Task: estimate the PBEsol result for Si: the Si(001) surface with 1 N and 3 H added, structure d716b6.
Answer: relative energy (starting structure = 0) -0.12 eV